Simulation summary

## monoclinic ordered ZrS1.75Se0.25 [Cm]
TASK results
remark: doubtful
hole mass (harmonic mean over directions): 0.938 m_e

## SnPd5Se2, nanosheet
HSE06 hybrid DFT results
calculated gap between filled and empty levels: 0.000 eV